DFT results

According to PET-OMAD-S (machine-learned potential), rock-salt zirconium mononitride has an E − E(NiAs-type) of -372.9 meV/atom.
According to PBEsol, technetium mononitride (space group Pm3̄m) (remark: doubtful: it includes the strain energy of another functional's geometry) has an E − E(NiAs-type) of -89.22 meV/atom.
At the PET-OMAD-S (machine-learned potential) level, ScTe (space group Fm-3m) shows an E − E(NiAs-type) of 43.31 meV/atom.
According to LDA, delta1-molybdenum mononitride (remark: doubtful: it includes the strain energy of another functional's geometry) has an E − E(NiAs-type) of 83.67 meV/atom.